Computed values

SrV2O6 in C2/m, (010) surface, 3.6 Å film / HSE06 (remark: doubtful: it includes the strain energy of another functional's geometry) / surface energy: 0.45 J/m2